[PBEsol] CrB-type vanadium monoboride, r²SCAN meta-GGA geometry, axes labelled b, a, c from longest to shortest: specific Sharvin conductance, (001) plane = 0.630 ×10¹⁵ S/m², specific Sharvin conductance, (100) plane = 0.493 ×10¹⁵ S/m², specific Sharvin conductance, (010) plane = 0.629 ×10¹⁵ S/m², specific Sharvin conductance, (110) plane = 0.513 ×10¹⁵ S/m², specific Sharvin conductance, (101) plane = 0.555 ×10¹⁵ S/m², specific Sharvin conductance, (011) plane = 0.631 ×10¹⁵ S/m²
[PBEsol] Cu₂Cd Laves phase [P6₃/mmc] (remark: not checked against measurements): specific Sharvin conductance, (0001) plane = 0.717 ×10¹⁵ S/m², specific Sharvin conductance, (101̄0) plane = 0.817 ×10¹⁵ S/m², specific Sharvin conductance, (112̄0) plane = 0.845 ×10¹⁵ S/m², specific Sharvin conductance, (101̄1) plane = 0.805 ×10¹⁵ S/m², ⟨G/A⟩ in the ballistic limit, averaged over all plane normals = 0.805 ×10¹⁵ S/m²
[r²SCAN with spin–orbit coupling] BaPtCd₂ [Cmcm], relaxed using the r2SCAN functional, a the shortest axis and b the longest: specific Sharvin conductance, (001) plane = 0.361 ×10¹⁵ S/m², specific Sharvin conductance, (100) plane = 0.430 ×10¹⁵ S/m², specific Sharvin conductance, (010) plane = 0.247 ×10¹⁵ S/m², specific Sharvin conductance, (110) plane = 0.415 ×10¹⁵ S/m², specific Sharvin conductance, (101) plane = 0.422 ×10¹⁵ S/m², specific Sharvin conductance, (011) plane = 0.343 ×10¹⁵ S/m²
[LAK] ScPtIn [P6̄2m], at the r2SCAN equilibrium geometry: specific Sharvin conductance, (0001) plane = 0.619 ×10¹⁵ S/m², specific Sharvin conductance, (101̄0) plane = 0.379 ×10¹⁵ S/m², specific Sharvin conductance, (112̄0) plane = 0.375 ×10¹⁵ S/m², specific Sharvin conductance, (101̄1) plane = 0.615 ×10¹⁵ S/m²
[r²SCAN with spin–orbit coupling] La₂CuGe₆ [Amm2], relaxed using the r2SCAN functional, b the shortest axis and c the longest: specific Sharvin conductance, (001) plane = 0.180 ×10¹⁵ S/m², specific Sharvin conductance, (100) plane = 0.325 ×10¹⁵ S/m², specific Sharvin conductance, (010) plane = 0.357 ×10¹⁵ S/m², specific Sharvin conductance, (110) plane = 0.321 ×10¹⁵ S/m², specific Sharvin conductance, (101) plane = 0.322 ×10¹⁵ S/m², specific Sharvin conductance, (011) plane = 0.353 ×10¹⁵ S/m²
[r2SCAN] ZrCuGe [Pnma], relaxed using the r2SCAN functional, b the shortest axis and c the longest: specific Sharvin conductance, (111) plane = 0.359 ×10¹⁵ S/m²
[PBEsol] Ni3P-type Ta₃Ge, at the r2SCAN equilibrium geometry: specific Sharvin conductance, (001) plane = 0.183 ×10¹⁵ S/m², specific Sharvin conductance, (100) plane = 0.230 ×10¹⁵ S/m², specific Sharvin conductance, (110) plane = 0.229 ×10¹⁵ S/m², specific Sharvin conductance, (101) plane = 0.198 ×10¹⁵ S/m², specific Sharvin conductance, (111) plane = 0.205 ×10¹⁵ S/m²
[HSE06] ZrPdGe [Pnma], relaxed using the r2SCAN functional, b the shortest axis and c the longest (remark: its Fermi surface is small, so slight doping could change this greatly): specific Sharvin conductance, (001) plane = 0.0306 ×10¹⁵ S/m², specific Sharvin conductance, (100) plane = 0.0314 ×10¹⁵ S/m², specific Sharvin conductance, (010) plane = 0.0471 ×10¹⁵ S/m², specific Sharvin conductance, (110) plane = 0.0448 ×10¹⁵ S/m², specific Sharvin conductance, (101) plane = 0.0309 ×10¹⁵ S/m², specific Sharvin conductance, (011) plane = 0.0440 ×10¹⁵ S/m²